{"formula": "Si-O cleavage by aqueous acetic acid in a SiF3-OSiH3 cluster representing SiO2", "case": "3 additional explicit H₂O, etchant at 1 mol L⁻¹, associative reaction path", "xc": "ωB97M-V/SMD//B3LYP-D4", "remark": "this method missed its lab check", "electronic energy of the reactant complex relative to the separated reactants [kJ/mol]": -33.0, "electronic energy of the first transition state relative to the separated reactants (Si-O forms) [kJ/mol]": -23.8, "electronic energy of the first intermediate relative to the separated reactants (adduct) [kJ/mol]": -46.1, "electronic energy of the second transition state relative to the separated reactants (Si-O forms) [kJ/mol]": -30.0, "electronic energy of the second intermediate relative to the separated reactants (adduct) [kJ/mol]": -50.4, "electronic energy of the third transition state relative to the separated reactants (2 H transfers) [kJ/mol]": -25.7}
{"formula": "aqueous cleavage of the Si-O bond of SiF3-OAl(OH)3⁻ (a cluster model of a silicate of Al) by water (helped by H3PO4)", "case": "3 additional explicit H₂O, etchant at 1 mol L⁻¹, associative reaction path", "xc": "ωB97M-V/SMD//B3LYP-D4", "remark": "this method missed its lab check; includes the metal's uptake of water; the metal may hold too few waters; forms with a further bridge, which can be much lower, were left out", "electronic energy of the reactant complex relative to the separated reactants [kJ/mol]": -73.2, "electronic energy of the first transition state relative to the separated reactants (Si-O forms and H transfer) [kJ/mol]": -56.0, "electronic energy of the first intermediate relative to the separated reactants (adduct) [kJ/mol]": -101.1, "electronic energy of the second transition state relative to the separated reactants (2 H transfers) [kJ/mol]": -80.8, "electronic energy of the second intermediate relative to the separated reactants (adduct) [kJ/mol]": -81.2, "electronic energy of the third transition state relative to the separated reactants (Si-O forms) [kJ/mol]": -53.9}
{"formula": "reaction Si(SiH3)(OH)2-SiH3 + HF (Si-Si cleavage, aqueous, Si cluster model)", "case": "+1 explicit H2O, [etchant] = 1 M, associative route", "xc": "ωB97M-V/SMD//B3LYP-D4", "remark": "this method missed its lab check", "electronic energy of the reactant complex relative to the separated reactants [kJ/mol]": -26.5, "electronic energy of the first transition state relative to the separated reactants (Si-F forms and 2 H transfers) [kJ/mol]": 21.8, "electronic energy of the intermediate relative to the separated reactants (adduct) [kJ/mol]": 3.3, "electronic energy of the second transition state relative to the separated reactants (Si-Si breaks and H transfer) [kJ/mol]": 47.5, "electronic energy of the product complex relative to the separated reactants [kJ/mol]": -157.6}
{"formula": "the aqueous cleavage of the Si-C bond of Si(OH)3-CH3 (a cluster model of a low-k organosilicate) by OH⁻", "case": "6 further explicit waters, etchant at 1 mol/L, associative path", "xc": "ωB97M-V/SMD//B3LYP-D4", "remark": "this method missed its lab check", "electronic energy of the reactant complex relative to the separated reactants [kJ/mol]": -76.5, "electronic energy of the first transition state relative to the separated reactants (Si-O forms and H transfer) [kJ/mol]": -13.2, "electronic energy of the intermediate relative to the separated reactants (adduct) [kJ/mol]": -39.6, "electronic energy of the second transition state relative to the separated reactants (Si-C breaks and H transfer) [kJ/mol]": 60.4, "electronic energy of the product complex relative to the separated reactants [kJ/mol]": -163.7}
{"formula": "SiGe oxide etching by HF2⁻(aq) (cluster Ge(OH)F2-OSiH3, Ge-O bond broken)", "case": "3 additional explicit H₂O, etchant at 1 mol L⁻¹, associative reaction path", "xc": "ωB97M-V/SMD//B3LYP-D4", "remark": "this method missed its lab check", "electronic energy of the reactant complex relative to the separated reactants [kJ/mol]": -40.3, "electronic energy of the first transition state relative to the separated reactants (Ge-F forms and H transfer) [kJ/mol]": -44.5, "electronic energy of the first intermediate relative to the separated reactants (adduct) [kJ/mol]": -104.3, "electronic energy of the second transition state relative to the separated reactants (Ge-F forms and H transfer) [kJ/mol]": -88.8, "electronic energy of the second intermediate relative to the separated reactants (adduct) [kJ/mol]": -123.0, "electronic energy of the third transition state relative to the separated reactants (H transfer) [kJ/mol]": -120.8}
{"formula": "the aqueous cleavage of the Si-O bond of SiF3-OSi(OH)3 (a cluster model of SiO2) by HF", "case": "4 further explicit waters, etchant at 1 mol/L, associative path", "xc": "ωB97M-V/SMD//B3LYP-D4", "remark": "this method missed its lab check", "electronic energy of the reactant complex relative to the separated reactants [kJ/mol]": -50.5, "electronic energy of the first transition state relative to the separated reactants (Si-F forms and H transfer) [kJ/mol]": -46.3, "electronic energy of the first intermediate relative to the separated reactants (adduct) [kJ/mol]": -88.9, "electronic energy of the second transition state relative to the separated reactants (Si-O forms) [kJ/mol]": -64.6, "electronic energy of the second intermediate relative to the separated reactants (adduct) [kJ/mol]": -88.9, "electronic energy of the third transition state relative to the separated reactants (H transfer) [kJ/mol]": -81.0}
{"formula": "oxidative attack of H2O2 together with HF on the Si–Si bond of the silicon model cluster SiH(SiH3)F-SiH3 in water", "case": "stepwise oxidation mechanism, with 3 additional explicit waters, etchant as a preformed complex at 1 M", "xc": "ωB97M-V/SMD//B3LYP-D4", "remark": "this method missed its lab check; a structure keeps a stray imaginary mode", "electronic energy of the reactant complex relative to the separated reactants [kJ/mol]": -26.6}
{"formula": "low-k OSG Si-C scission by OH⁻(aq) with N(CH3)4⁺(aq) (cluster model Si(OH)F2-CH3)", "case": "3 additional explicit water molecules, 1 M preassociated etchant, associative pathway", "xc": "ωB97M-V/SMD//B3LYP-D4", "remark": "this method missed its lab check", "electronic energy of the reactant complex relative to the separated reactants [kJ/mol]": -92.6, "electronic energy of the first transition state relative to the separated reactants (Si-O forms and 2 H transfers) [kJ/mol]": -38.5, "electronic energy of the intermediate relative to the separated reactants (adduct) [kJ/mol]": -105.7, "electronic energy of the second transition state relative to the separated reactants (Si-C breaks and H transfer) [kJ/mol]": 50.6, "electronic energy of the product complex relative to the separated reactants [kJ/mol]": -208.2}
{"formula": "aqueous-phase reaction of H3PO4 with the cyclic silicon nitride cluster SiF2NH(SiH2NH)3 that breaks the Si–N bond of SiF2-NH", "case": "3 additional explicit H₂O, etchant at 1 mol L⁻¹, associative reaction path", "xc": "ωB97M-V/SMD//B3LYP-D4", "remark": "this method missed its lab check", "electronic energy of the reactant complex relative to the separated reactants [kJ/mol]": -38.1, "electronic energy of the first transition state relative to the separated reactants (Si-O forms and H transfer) [kJ/mol]": -18.6, "electronic energy of the first intermediate relative to the separated reactants (adduct) [kJ/mol]": -85.6, "electronic energy of the second intermediate relative to the separated reactants (adduct) [kJ/mol]": -82.6, "electronic energy of the second transition state relative to the separated reactants (Si-N breaks) [kJ/mol]": -46.0, "electronic energy of the product complex relative to the separated reactants [kJ/mol]": -121.4}
{"formula": "Sn–O bond cleavage in Sn(OH)-OSnOH (a cluster model of SnO) by HF2⁻ in aqueous solution", "case": "3 additional explicit water molecules, 1 M etchant, pathway in which the metal first binds the incoming group", "xc": "ωB97M-V/SMD//B3LYP-D4", "remark": "this method missed its lab check; includes the metal's uptake of water; the metal may hold too few waters; forms with a further bridge, which can be much lower, were left out", "electronic energy of the reactant complex relative to the separated reactants [kJ/mol]": -148.6, "electronic energy of the first transition state relative to the separated reactants (Sn-F forms and H transfer) [kJ/mol]": -120.3, "electronic energy of the first intermediate relative to the separated reactants (with the bond whole and a new group other than water on the metal) [kJ/mol]": -164.4, "electronic energy of the second transition state relative to the separated reactants (Sn-F forms and Sn-O breaks) [kJ/mol]": -149.2, "electronic energy of the second intermediate relative to the separated reactants (with the bond whole and a new group other than water on the metal) [kJ/mol]": -191.6, "electronic energy of the product complex relative to the separated reactants [kJ/mol]": -163.9}
{"formula": "aqueous scission of the Si-Si bond in Si(OH)2-Si by F⁻ together with NH4⁺ on the edge of a 10-atom silicon cage terminated with H, a cluster model of Si (100)", "case": "3 additional explicit water molecules, 1 M preassociated etchant, associative pathway", "xc": "ωB97M-V/SMD//B3LYP-D4", "remark": "this method missed its lab check", "electronic energy of the reactant complex relative to the separated reactants [kJ/mol]": -60.8, "electronic energy of the first transition state relative to the separated reactants (Si-F forms) [kJ/mol]": -36.2, "electronic energy of the first intermediate relative to the separated reactants (adduct) [kJ/mol]": -52.3, "electronic energy of the second transition state relative to the separated reactants (Si-Si breaks) [kJ/mol]": -44.2, "electronic energy of the second intermediate relative to the separated reactants (with the bond broken and a new group on the center) [kJ/mol]": -57.5, "electronic energy of the third transition state relative to the separated reactants (H transfer) [kJ/mol]": -31.8}
{"formula": "aqueous oxidation of the Si-Ge bond of Si(OH)2-Ge on an edge of a ten-atom cage cut from silicon and capped with H, as on a (100) face, with Si elsewhere (a cluster model of SiGe) by peracetic acid", "case": "1 M etchant, +3 explicit H2O, multi-step oxidation", "xc": "ωB97M-V/SMD//B3LYP-D4", "remark": "this method missed its lab check", "electronic energy of the reactant complex relative to the separated reactants [kJ/mol]": -48.7, "electronic energy of the first transition state relative to the separated reactants (Si-O forms and H transfer) [kJ/mol]": 2.3, "electronic energy of the intermediate relative to the separated reactants (adduct) [kJ/mol]": -11.1, "electronic energy of the second transition state relative to the separated reactants (Ge-O forms, Si-Ge breaks and O-O breaks) [kJ/mol]": -2.1, "electronic energy of the product complex relative to the separated reactants [kJ/mol]": -505.3}
{"formula": "Ti-N bond breaking by aqueous H3PO4 etchant on surface-oxidized Ti nitride (surface cluster model TiF3-NHTi(OH)3)", "case": "3 additional explicit water molecules, 1 M etchant, pathway in which the metal first binds the incoming group", "xc": "ωB97M-V/SMD//B3LYP-D4", "remark": "this method missed its lab check; includes the metal's uptake of water; the metal may hold too few waters; forms with a further bridge, which can be much lower, were left out", "electronic energy of the reactant complex relative to the separated reactants [kJ/mol]": -186.6, "electronic energy of the first transition state relative to the separated reactants (Ti-O forms) [kJ/mol]": -158.6, "electronic energy of the intermediate relative to the separated reactants (with the bond whole and a new group other than water on the metal) [kJ/mol]": -211.3, "electronic energy of the product complex relative to the separated reactants [kJ/mol]": -267.5}
{"formula": "oxidation of the Si–Ge bond in the SiGe cluster model Si(OH)3-Ge(GeH3)3 by HO2⁻ in water", "case": "1 M etchant, +3 explicit H2O, multi-step oxidation", "xc": "ωB97M-V/SMD//B3LYP-D4", "remark": "this method missed its lab check; a structure keeps a stray imaginary mode", "electronic energy of the reactant complex relative to the separated reactants [kJ/mol]": -87.7}
{"formula": "Si(SiH3)(OH)2-H + H2O (aqueous Si–H cleavage, NH3-assisted, Si cluster model)", "case": "3 additional explicit H₂O, etchant at 1 mol L⁻¹, associative reaction path", "xc": "ωB97M-V/SMD//B3LYP-D4", "remark": "this method missed its lab check", "electronic energy of the reactant complex relative to the separated reactants [kJ/mol]": -44.8, "electronic energy of the first transition state relative to the separated reactants (Si-O forms and H transfer) [kJ/mol]": -12.9, "electronic energy of the intermediate relative to the separated reactants (adduct) [kJ/mol]": -35.2, "electronic energy of the second transition state relative to the separated reactants (Si-H breaks and H transfer) [kJ/mol]": 13.7, "electronic energy of the product complex relative to the separated reactants [kJ/mol]": -111.7}
{"formula": "Si–N bond rupture upon NH3 attack on the silicon nitride model compound Si(OH)3-NH2 in aqueous media", "case": "3 additional explicit H₂O, etchant at 1 mol L⁻¹, associative reaction path", "xc": "ωB97M-V/SMD//B3LYP-D4", "remark": "this method missed its lab check", "electronic energy of the reactant complex relative to the separated reactants [kJ/mol]": -52.3, "electronic energy of the first transition state relative to the separated reactants (Si-N forms) [kJ/mol]": -21.8, "electronic energy of the intermediate relative to the separated reactants (adduct) [kJ/mol]": -37.0, "electronic energy of the second transition state relative to the separated reactants (Si-N breaks) [kJ/mol]": -21.1, "electronic energy of the product complex relative to the separated reactants [kJ/mol]": -78.2}
{"formula": "reaction of the F⁻ anion with WO2(OH)–OWO2OH (model compound for WO3) that cleaves the W–O linkage in water", "case": "3 additional explicit water molecules, 1 M etchant, pathway in which the metal first binds the incoming group", "xc": "ωB97M-V/SMD//B3LYP-D4", "remark": "this method missed its lab check; includes the metal's uptake of water; the metal may hold too few waters; forms with a further bridge, which can be much lower, were left out", "electronic energy of the reactant complex relative to the separated reactants [kJ/mol]": -134.2, "electronic energy of the first transition state relative to the separated reactants (W-F forms) [kJ/mol]": -128.2, "electronic energy of the intermediate relative to the separated reactants (with the bond whole and a new group other than water on the metal) [kJ/mol]": -169.4}
{"formula": "N(CH3)4⁺-assisted Si–Ge cleavage by aqueous OH⁻ in the SiH2(OH)-GeH3 model of SiGe", "case": "3 additional explicit water molecules, 1 M preassociated etchant, associative pathway", "xc": "ωB97M-V/SMD//B3LYP-D4", "remark": "this method missed its lab check", "electronic energy of the reactant complex relative to the separated reactants [kJ/mol]": -81.7, "electronic energy of the first transition state relative to the separated reactants (Si-O forms and H transfer) [kJ/mol]": -26.9, "electronic energy of the first intermediate relative to the separated reactants (adduct) [kJ/mol]": -65.3, "electronic energy of the second transition state relative to the separated reactants (Si-Ge breaks) [kJ/mol]": -66.1, "electronic energy of the second intermediate relative to the separated reactants (with the bond broken and a new group on the center) [kJ/mol]": -103.8, "electronic energy of the third transition state relative to the separated reactants (H transfer) [kJ/mol]": -74.1}
{"formula": "the aqueous cleavage of the Ge-O bond of Ge(OH)3-OGe(OH)3 (a cluster model of GeO2) by HF2⁻", "case": "6 further explicit waters, etchant at 1 mol/L, associative path", "xc": "ωB97M-V/SMD//B3LYP-D4", "remark": "this method missed its lab check", "electronic energy of the reactant complex relative to the separated reactants [kJ/mol]": -66.8, "electronic energy of the first transition state relative to the separated reactants (Ge-F forms) [kJ/mol]": -52.9, "electronic energy of the first intermediate relative to the separated reactants (adduct) [kJ/mol]": -79.9, "electronic energy of the second transition state relative to the separated reactants (H transfer) [kJ/mol]": -60.9, "electronic energy of the second intermediate relative to the separated reactants (adduct) [kJ/mol]": -67.6, "electronic energy of the product complex relative to the separated reactants [kJ/mol]": -104.8}
{"formula": "wet-etch cleavage of the Si-C bond of SiF3-C2H5 by HF2⁻ in water (cluster stand-in for an as-deposited or plasma-exposed low-k film)", "case": "3 additional explicit H₂O, etchant at 1 mol L⁻¹, associative reaction path", "xc": "ωB97M-V/SMD//B3LYP-D4", "remark": "this method missed its lab check", "electronic energy of the reactant complex relative to the separated reactants [kJ/mol]": -25.0, "electronic energy of the first transition state relative to the separated reactants (Si-F forms) [kJ/mol]": -26.7, "electronic energy of the first intermediate relative to the separated reactants (adduct) [kJ/mol]": -59.9, "electronic energy of the second transition state relative to the separated reactants (Si-F forms and H transfer) [kJ/mol]": -31.9, "electronic energy of the second intermediate relative to the separated reactants (adduct) [kJ/mol]": -43.0, "electronic energy of the third transition state relative to the separated reactants (Si-C breaks and H transfer) [kJ/mol]": 43.8}
{"formula": "Si–O bond cleavage in Si(OSiH3)(OH)2-OSiH3 (a cluster model of SiO2) by OH⁻ in aqueous solution", "case": "2 additional explicit H₂O, etchant at 1 mol L⁻¹, associative reaction path", "xc": "ωB97M-V/SMD//B3LYP-D4", "remark": "this method missed its lab check", "electronic energy of the reactant complex relative to the separated reactants [kJ/mol]": -93.4, "electronic energy of the first transition state relative to the separated reactants (Si-O forms and H transfer) [kJ/mol]": -45.0, "electronic energy of the intermediate relative to the separated reactants (adduct) [kJ/mol]": -92.4, "electronic energy of the second transition state relative to the separated reactants (Si-O breaks) [kJ/mol]": -57.8, "electronic energy of the product complex relative to the separated reactants [kJ/mol]": -95.3}
{"formula": "cleavage of the Si(OH)-Si backbond by OH⁻ in water at a corner of the H-capped Si10 cage model of Si(111)", "case": "3 additional explicit H₂O, etchant at 1 mol L⁻¹, associative reaction path", "xc": "ωB97M-V/SMD//B3LYP-D4", "remark": "this method missed its lab check", "electronic energy of the reactant complex relative to the separated reactants [kJ/mol]": -82.3, "electronic energy of the first transition state relative to the separated reactants (Si-O forms and H transfer) [kJ/mol]": -32.7, "electronic energy of the intermediate relative to the separated reactants (adduct) [kJ/mol]": -67.3, "electronic energy of the second transition state relative to the separated reactants (Si-Si breaks and H transfer) [kJ/mol]": -25.8, "electronic energy of the product complex relative to the separated reactants [kJ/mol]": -145.2}
{"formula": "aqueous cleavage of the Sn-O bond of Sn(OH)3-OZn(OH)(H2O)2 (a cluster model of an oxide of In, Ga, Zn or Sn, such as IGZO or ITO) by oxalic acid", "case": "3 additional explicit water molecules, 1 M etchant, pathway in which the metal first binds the incoming group", "xc": "ωB97M-V/SMD//B3LYP-D4", "remark": "this method missed its lab check; includes the metal's uptake of water; the metal may hold too few waters; forms with a further bridge, which can be much lower, were left out", "electronic energy of the reactant complex relative to the separated reactants [kJ/mol]": -211.4, "electronic energy of the first transition state relative to the separated reactants (Sn-O forms) [kJ/mol]": -195.3, "electronic energy of the first intermediate relative to the separated reactants (with the bond whole and a new group other than water on the metal) [kJ/mol]": -228.0, "electronic energy of the second transition state relative to the separated reactants (Sn-O forms) [kJ/mol]": -213.5, "electronic energy of the second intermediate relative to the separated reactants (with the bond whole and a new group other than water on the metal) [kJ/mol]": -268.0, "electronic energy of the third transition state relative to the separated reactants (Sn-O forms, Sn-O breaks and H transfer) [kJ/mol]": -178.8}
{"formula": "aqueous wet-etch step in which two HF together break the Mo-O bond of the MoO3 model MoO2(OH)-OMoO2OH", "case": "1 M pre-complexed etchant, +3 explicit H2O, new metal-ligand bond forms first", "xc": "ωB97M-V/SMD//B3LYP-D4", "remark": "this method missed its lab check; includes the metal's uptake of water; the metal may hold too few waters; forms with a further bridge, which can be much lower, were left out", "electronic energy of the reactant complex relative to the separated reactants [kJ/mol]": -75.4, "electronic energy of the first transition state relative to the separated reactants (Mo-F forms) [kJ/mol]": -59.8, "electronic energy of the first intermediate relative to the separated reactants (with the bond whole and a new group other than water on the metal) [kJ/mol]": -96.8, "electronic energy of the third transition state relative to the separated reactants (Mo-O breaks) [kJ/mol]": -82.9}
{"formula": "NH3-assisted hydrolysis of the Ge-H bond in GeH2(SiH3)-H, a SiGe cluster model, in water", "case": "3 additional explicit water molecules, 1 M etchant, direct pathway without adduct formation", "xc": "ωB97M-V/SMD//B3LYP-D4", "remark": "this method missed its lab check", "electronic energy of the reactant complex relative to the separated reactants [kJ/mol]": -19.8, "electronic energy of the transition state relative to the separated reactants (Ge-O forms, Ge-H breaks and 2 H transfers) [kJ/mol]": 108.6, "electronic energy of the product complex relative to the separated reactants [kJ/mol]": 2.0}
{"formula": "the aqueous cleavage of the Si-O bond of Si(CH3)(OH)2-OSiH3 (a cluster model of a low-k organosilicate) by acid hydrolysis with H3O⁺", "case": "4 further explicit waters, etchant at 1 mol/L, associative path", "xc": "ωB97M-V/SMD//B3LYP-D4", "remark": "this method missed its lab check; probably too high, as the hydronium must stay beside the bond", "electronic energy of the reactant complex relative to the separated reactants [kJ/mol]": -42.0, "electronic energy of the first transition state relative to the separated reactants (Si-O forms and 2 H transfers) [kJ/mol]": 14.6, "electronic energy of the intermediate relative to the separated reactants (adduct) [kJ/mol]": 12.9, "electronic energy of the second transition state relative to the separated reactants (Si-O breaks and H transfer) [kJ/mol]": 21.1, "electronic energy of the product complex relative to the separated reactants [kJ/mol]": -21.5}
{"formula": "aqueous-phase silicon–nitrogen bond cleavage by H3PO4 in hydrogen-rich nitride or polysilazane modeled as the SiH3–NHSiH3 cluster", "case": "3 additional explicit H₂O, etchant at 1 mol L⁻¹, associative reaction path", "xc": "ωB97M-V/SMD//B3LYP-D4", "remark": "this method missed its lab check", "electronic energy of the reactant complex relative to the separated reactants [kJ/mol]": -27.7, "electronic energy of the intermediate relative to the separated reactants (adduct) [kJ/mol]": -66.6, "electronic energy of the second transition state relative to the separated reactants (Si-N breaks) [kJ/mol]": -51.4, "electronic energy of the product complex relative to the separated reactants [kJ/mol]": -87.9}
{"formula": "Ga-N bond breaking by acid hydrolysis (H3O⁺, aqueous) in the GaCl2(H2O)-NHGa(OH)2(H2O) cluster model of GaN", "case": "with 3 extra water molecules treated explicitly, 1 mol L⁻¹ etchant, via hydrolysis", "xc": "ωB97M-V/SMD//B3LYP-D4", "remark": "this method missed its lab check; includes the metal's uptake of water; the metal may hold too few waters; forms with a further bridge, which can be much lower, were left out", "electronic energy of the reactant complex relative to the separated reactants [kJ/mol]": -96.3, "electronic energy of the transition state relative to the separated reactants (Ga-N breaks) [kJ/mol]": -21.5, "electronic energy of the product complex relative to the separated reactants [kJ/mol]": -125.5}
{"formula": "NH3-assisted aqueous H2O2 oxidation of Si-H in the Si(OSiH3)2(SiH3)-H model cluster of native silicon oxide", "case": "stepwise oxidation mechanism, with 3 additional explicit waters, etchant as a preformed complex at 1 M", "xc": "ωB97M-V/SMD//B3LYP-D4", "remark": "this method missed its lab check", "electronic energy of the reactant complex relative to the separated reactants [kJ/mol]": -30.9, "electronic energy of the first transition state relative to the separated reactants (Si-O forms and H transfer) [kJ/mol]": -18.3, "electronic energy of the intermediate relative to the separated reactants (adduct) [kJ/mol]": -53.0, "electronic energy of the product complex relative to the separated reactants [kJ/mol]": -507.5}
{"formula": "Ge-O bond breaking by acid hydrolysis (H3O⁺, aqueous) in the Ge(OH)3-OGe(OH)3 cluster model of GeO2", "case": "+1 explicit H2O, [etchant] = 1 M, associative route", "xc": "ωB97M-V/SMD//B3LYP-D4", "remark": "this method missed its lab check; with so few waters the separated reactants lie too high, so the etchant seems too reactive", "electronic energy of the reactant complex relative to the separated reactants [kJ/mol]": -57.7, "electronic energy of the first transition state relative to the separated reactants (Ge-O forms) [kJ/mol]": -34.0, "electronic energy of the first intermediate relative to the separated reactants (adduct) [kJ/mol]": -38.9, "electronic energy of the second transition state relative to the separated reactants (H transfer) [kJ/mol]": -18.3, "electronic energy of the second intermediate relative to the separated reactants (adduct) [kJ/mol]": -26.4, "electronic energy of the third transition state relative to the separated reactants (Ge-O breaks and H transfer) [kJ/mol]": -9.8}
{"formula": "the aqueous cleavage of the Si-O bond of Si(CH3)(OH)2-OSiH3 (a cluster model of a low-k organosilicate) by HF2⁻", "case": "2 further explicit waters, etchant at 1 mol/L, associative path", "xc": "ωB97M-V/SMD//B3LYP-D4", "remark": "this method missed its lab check", "electronic energy of the reactant complex relative to the separated reactants [kJ/mol]": -49.7, "electronic energy of the first transition state relative to the separated reactants (Si-F forms) [kJ/mol]": -6.4, "electronic energy of the intermediate relative to the separated reactants (adduct) [kJ/mol]": -16.7, "electronic energy of the second transition state relative to the separated reactants (Si-O breaks and H transfer) [kJ/mol]": -13.1, "electronic energy of the product complex relative to the separated reactants [kJ/mol]": -57.3}
{"formula": "Ga-O bond breaking by acid hydrolysis (H3O⁺, aqueous) in the Ga(OH)F(H2O)-OGa(OH)2(H2O) cluster model of Ga2O3", "case": "with 3 extra water molecules treated explicitly, 1 mol L⁻¹ etchant, via hydrolysis", "xc": "ωB97M-V/SMD//B3LYP-D4", "remark": "this method missed its lab check; includes the metal's uptake of water; the metal may hold too few waters; forms with a further bridge, which can be much lower, were left out", "electronic energy of the reactant complex relative to the separated reactants [kJ/mol]": -128.2, "electronic energy of the transition state relative to the separated reactants (Ga-O breaks) [kJ/mol]": -76.7, "electronic energy of the product complex relative to the separated reactants [kJ/mol]": -105.8}